Simulation summary

We ran DFT-PBE on ordered Ba1.5Sr0.5OCl2 (Cm) and found that its average distance from the Cl site to its first coordination shell is 3.516 angstrom.